Calculated properties

PBEsol + Boltzmann transport with a constant mean free path predicts that CsCl-type YMg (structure optimized with r2SCAN) (remark: not checked against measurements) has a transverse orbital magnetoresistance Δρ/ρ at Bλ = 100 T nm (averaged over three axes) of 0.69 %, a transverse orbital magnetoresistance Δρ/ρ at Bλ = 1000 T nm (averaged over three axes) of 14 %, an orbital magnetoresistance with field parallel to current (average of three axes, B times mean free path = 100 T nm) of 0.36 % and an orbital magnetoresistance with field parallel to current (average of three axes, B times mean free path = 1000 T nm) of 8.4 %.